amorphous SiO2 with 4.1 OH/nm², reaction O-H* + AlHMe2 → O-AlHMe* + CH4 (AlHMe2 = hydridodimethylaluminium), 1.45 nm² surface unit cell, gas-phase pressure of 10 Pa by transition-state theory on r2SCAN+rVV10 (remark: this method missed its lab check on sticking probabilities; one patch of a glass that a learned potential made; the slab has a lower form) → log10 of the net rate per site in s⁻¹ at 150 °C, for this reaction in the absence of competing ones 4.5, log10 of the net rate per site in s⁻¹ at 250 °C, for this reaction in the absence of competing ones 4.5, log10 of the net rate per site in s⁻¹ at 350 °C, for this reaction in the absence of competing ones 4.4, log10 of the net rate per site in s⁻¹ at 450 °C, for this reaction in the absence of competing ones 4.4
clean tungsten (110) surface, Si2Cl6 adsorbed on a full inhibitor layer of butanethiol (bound by BuSH → C4H9S* + ½ H2; 6.1 per nm²), less one molecule per cell,, 1.48 nm² surface unit cell, gas-phase pressure of 10 Pa by transition-state theory on rev-vdW-DF2//r2SCAN+rVV10 (remark: not checked against measurements; the reference layer relaxed to a lower form; with estimated vibrations) → log10 of the fractional coverage of physisorbed or chemisorbed intact molecules in equilibrium with the gas at 400 °C, not counting reactions -10.4